{"compound": "LaBi2FeO6", "space_group": "R3", "system": "at 20 GPa", "method": "LAK", "remark": "doubtful", "reciprocal of the direction-averaged inverse hole effective mass [m_e]": 2.058}
{"compound": "ordered Ge0.5Si2.5N4", "space_group": "Pm", "system": "-3% biaxial strain in the (010) plane", "method": "r²SCAN", "reciprocal of the direction-averaged inverse hole effective mass [m_e]": 0.987, "strain energy per atom [meV atom⁻¹]": 35.54, "mean biaxial stress (tension positive) [GPa]": -17.70}
{"compound": "W4Se5Te3", "space_group": "Cm", "method": "rVV10", "remark": "doubtful", "reciprocal of the direction-averaged inverse hole effective mass [m_e]": 1.095}
{"compound": "CuNbO3", "space_group": "R-3c", "method": "LDA", "reciprocal of the direction-averaged inverse hole effective mass [m_e]": 2.021}
{"compound": "PbLa2SnO6", "space_group": "R3", "method": "LDA", "reciprocal of the direction-averaged inverse hole effective mass [m_e]": 1.998}
{"compound": "ordered Na0.5Li0.5S", "space_group": "P6_3/mmc", "system": "+3% biaxial strain in the (0001) plane", "method": "WC", "reciprocal of the direction-averaged inverse hole effective mass [m_e]": 0.766, "strain energy per atom [meV atom⁻¹]": 7.452, "mean biaxial stress (tension positive) [GPa]": 1.958}
{"compound": "CuSbCl4", "space_group": "C2/m", "method": "LDA", "remark": "doubtful", "reciprocal of the direction-averaged inverse hole effective mass [m_e]": 2.050}
{"compound": "ZrGeO4", "space_group": "P4/nbm", "method": "r²SCAN", "remark": "doubtful", "reciprocal of the direction-averaged inverse hole effective mass [m_e]": 2.219}
{"compound": "o-hafnium oxide", "space_group": "Pca2_1", "system": "-1.6% uniaxial strain along [010]", "method": "rev-vdW-DF2", "reciprocal of the direction-averaged inverse hole effective mass [m_e]": 1.915, "strain energy per atom [meV atom⁻¹]": 2.955, "σ (uniaxial, tension positive) [GPa]": -5.173}
{"compound": "BaMgC2O6", "space_group": "R-3c", "system": "at 8 GPa", "method": "PBEsol", "reciprocal of the direction-averaged inverse hole effective mass [m_e]": 2.345}
{"compound": "wurtzite AlN", "space_group": "P63mc", "system": "-0.5% biaxial strain in the (10-10) plane", "method": "MS2", "reciprocal of the direction-averaged inverse hole effective mass [m_e]": 0.651}
{"compound": "CaBi2SnO6", "space_group": "R-3", "system": "+1.5% biaxial strain in the (0001) plane", "method": "SCAN", "remark": "doubtful", "reciprocal of the direction-averaged inverse hole effective mass [m_e]": 3.760}
{"compound": "TiPtS4", "space_group": "P2/m", "system": "on the lattice of HfPtS4", "method": "PBE+D3(BJ)", "reciprocal of the direction-averaged inverse hole effective mass [m_e]": 0.582}
{"compound": "Pb2TiSnO6", "space_group": "P4/mmm", "method": "LDA", "reciprocal of the direction-averaged inverse hole effective mass [m_e]": 0.476}
{"compound": "B2NP", "space_group": "P-6m2", "system": "at 1 GPa", "method": "GLLB-SC", "reciprocal of the direction-averaged inverse hole effective mass [m_e]": 0.100}
{"compound": "Ga2Al4PAs5", "space_group": "P3m1", "method": "PBEsol", "reciprocal of the direction-averaged inverse hole effective mass [m_e]": 0.212, "modulus of rigidity (Hill average) [GPa]": 40.61, "VRH Young's modulus [GPa]": 102.9, "elastic tensor component C11 [GPa]": 133.8, "elastic tensor component C12 [GPa]": 50.49}